Simulation summary

single oxygen vacancy with an added NH unit near the amorphous Al₂O₃/amorphous InGaZnO₄ heterointerface, 5.1 Å from interface 1 on the amorphous Al₂O₃ side by DFT-HSE06 (remark: one site in one model; shallow levels aren't counted) → stable charge state at the a-InGaZnO₄ VBM 2 e, equilibrium defect charge in the n-type limit, EF = EC of amorphous InGaZnO₄ 0.00 e
an O vacancy with added NH near the interface of amorphous SiO2 on amorphous InGaZnO4 (model 2), 0.5 Å into the amorphous InGaZnO4 from interface 1 by DFT-r2SCAN (remark: one site in one model; shallow levels aren't counted) → stable charge state at the a-InGaZnO₄ VBM 1 e, equilibrium defect charge in the n-type limit, EF = EC of amorphous InGaZnO₄ 0.00 e